Calculated properties

HISS run on O vacancy with added H near the interface of SiO2 on the polar faces of 4H-SiC (model 3), 0.8 Å into the amorphous SiO2 from interface 1, the Si face, (0001), of 4H-SiC against SiO2 (remark: one site in one model; its depth differs with its charge; the same calculation in HSE06 missed its lab check) finished: +1/0 CTL referenced to the 4H-SiC VBM = 2.17 eV, 0/-1 CTL referenced to the 4H-SiC VBM = 3.34 eV